With rev-vdW-DF2, we obtain for subsurface oxygen occupying an interstitial position in Cu(111) (8 O* per cell, areal density 15.8 nm⁻², weakest-binding one moved to its minimum-energy site 2.15–4.3 Å under the surface, other O* staying adsorbed) (remark: metastable, as a structure with a displaced host atom lies over 1 eV lower) a vibrational frequency of O in the fixed host (lowest of three modes) of 376 cm⁻¹, a vibrational frequency of O in the fixed host (middle of three modes) of 390 cm⁻¹ and a vibrational frequency of O in the fixed host (highest of three modes) of 412 cm⁻¹.